Q: What does r2SCAN give for wurtzite-kesterite Cu2ZnSiS4?
A: The E_f is -0.68 eV per atom.

Q: What does HSE06, on the structure from r2SCAN+rVV10 give for rock-salt MgSe in Fm-3m?
A: The optical dielectric constant ε∞ calculated with HSE06 is 5.88.
In experiments on MgSe (Fm-3m), the electronic permittivity is 5.9 (rock salt).

Task: estimate the PBE result for La3Cu3Sb4 in I-43d.
Answer: V/N 24.3 Å³/atom

Task: estimate the r2SCAN result for hexagonal W2MnFe3 in P6_3/mmc, no. 194.
Answer: V/N 12.6 Å³/atom

Task: estimate the r2SCAN+U+rVV10 result for FeThI5Br in P-1.
Answer: calculated smallest valence-to-conduction band separation at the same k-point 1.74 eV

Q: What does r2SCAN give for cubic Li5Tl in F-43m, no. 216?
A: The mass per unit volume is 3.57 g/cm^3, the cohesive energy is 1.76 eV per atom and the electronic DOS g(EF) is 0.34 per eV per atom.

Task: estimate the r2SCAN result for hexagonal ordered Ta0.5Nb0.5N in P-6m2, no. 187.
Answer: E_f -1.34 eV per atom

Q: What does r2SCAN+U give for rhombohedral LiNiScAsO6 in R3, no. 146 (remark: the magnetic order is undecided)?
A: The highest magnetic moment on any atom is 0.97 μ_B, the spontaneous magnetization is 0.12 T and the energy of the lowest non-ferromagnetic order relative to the ferromagnetic state is 0.1 meV per magnetic atom.